cubic GaSb in F-43m, fully relaxed (111)[-1-12] shear deformation; r2SCAN; length of the most stretched Ga–Sb bond at 0% shear strain: 2.657 angstrom; length of the most stretched Ga–Sb bond at 1.4% shear strain: 2.657 angstrom; length of the most stretched Ga–Sb bond at 3.5% shear strain: 2.658 angstrom; length of the most stretched Ga–Sb bond at 7% shear strain: 2.664 angstrom; length of the most stretched Ga–Sb bond at 10.5% shear strain: 2.673 angstrom; length of the most stretched Ga–Sb bond at 14% shear strain: 2.687 angstrom